Calculated properties

* monoclinic MoGd2O6: a symmetry test for piezoelectricity largest coupling of a longitudinal thickness vibration 0.0 %, largest longitudinal piezoelectric strain coefficient 0.0 pC/N, size of the longitudinal piezoelectric coefficient d along c 0.0 pC/N, largest longitudinal piezoelectric stress coefficient 0.00 C/m², largest transverse coefficient e31,f of a clamped film 0.00 C/m², largest longitudinal piezoelectric voltage coefficient 0.0 mV m/N
* orthorhombic AlTa (space group Cmmm, no. 65): r2SCAN magnetic moment 0.00 μB/atom
* orthorhombic SnZnAsP (space group I2_12_12_1, no. 24): DD-RSH-CAM with spin-orbit coupling computed band gap 1.22 eV
* Y3SnN (space group Pm-3m): r2SCAN root-mean-square Fermi velocity 5.22 10⁵ m/s, plasma frequency along a 4.17 eV, plasma frequency along b 4.17 eV, plasma frequency along c 4.17 eV
* scheelite-type calcium molybdenum oxide (space group I4_1/a, no. 88): r2SCAN static dielectric constant 10.9 [experiment: static permittivity = 10.79]
* Cu (space group Fm-3m): r²SCAN+rVV10 shear modulus 60 GPa, Young's modulus 162 GPa [experiment: shear modulus = 45.5 GPa (polycrystal, 291 K, worked, oscillation method), Young's modulus = 117 GPa (bulk material)]
* triclinic Al4Sc4O11 (space group P1, no. 1): r²SCAN+rVV10 density 4.19 g/cm³, energy above competing phases 84 meV/atom, cohesive energy 6.78 eV/atom
* tetragonal MnZnTe2 (space group P-4m2, no. 115): Boltzmann equation in r²SCAN+rVV10 share of the lattice thermal conductivity that is tunnelling between modes at 300 K by the Boltzmann equation in r2SCAN 0.00 %, mean width of the phonons, as a share of their frequency, at 300 K by the Boltzmann equation in r2SCAN 1.10 %
* Mn2Pd7Sn3 (space group I4/mmm): r2SCAN largest atomic moment 4.20 μB, magnetisation 0.54 T, size of the spin polarisation at Fermi level 2 %, lead of parallel spins over the best other order 4 meV per magnetic atom
* tetragonal MnCd4Te5 (space group I-4, no. 82): r2SCAN formation energy -0.57 eV/atom
* monoclinic ordered GeTe0.75Se0.25 (space group P2/c, no. 13): r²SCAN+rVV10 computed band gap 0.32 eV
* (11-20) hexagonal Ta2Ba4O9 surface (space group P-6, no. 174): r2SCAN surface energy 0.77 J/m2
* Mg3TeO6 (space group R-3): r2SCAN density 4.47 g/cm³, energy above competing phases -49 meV/atom, cohesive energy 4.78 eV/atom [experiment: density = 4.45 g/cm³ (single crystal, X-ray density, X-ray diffraction)]
* orthorhombic V2MgO5 (space group Cmcm, no. 63): HSE06 free path beyond which half of the heat is carried at 300 K by the Boltzmann equation in HSE06 29.1 nm, share of the heat-carrying phonons' scattering that is by four-phonon collisions at 300 K by the Boltzmann equation in HSE06 19.7 %
* monoclinic AuMnSe4 (space group P2/m, no. 10): r²SCAN, with independent particles film's extinction coefficient k at 365 nm 1.88, film's refractive index n at 365 nm 2.51
* CuBeGaSe3 (space group I-42d): r2SCAN density 5.19 g/cm³, energy above competing phases 25 meV/atom, cohesive energy 3.69 eV/atom